First-principles data

Task: estimate the BEEF-vdW result for La3LuBiSb3 (Amm2, orthorhombic) (-0.75% equibiaxial strain in (001)).
Answer: density of states within about 0.2 eV of the Fermi energy 0.128 states/eV per atom